- α-alumina in R-3c, Ta interstitial defect (Ta_i), charge -1, spin 1, about C1 symmetry, nucleus: Al with 6 O at 1.82 to 1.98 Å, 5.03 Å from the atom with the most spin: DD-PBE0 on HSE06 geometries (remark: this charge is never the stable one; the ground state is unsure) quadrupole coupling eQVzz/h of ²⁷Al -4.22 MHz, net spin on the atom (in its Voronoi cell) 0.004 electrons